DFT results

Compound	Case	Method	min. O-Al interatomic distance, d_min [angstrom]	min. O-Sc interatomic distance, d_min [angstrom]	Δδn (normal expansion, relative to clean GB) [angstrom]
interstitial O at the Σ3 (112)[1-10] symmetric tilt grain boundary in L12 Al3Sc	0.61 solute atoms per nm²	r2SCAN	1.82	2.08	0.06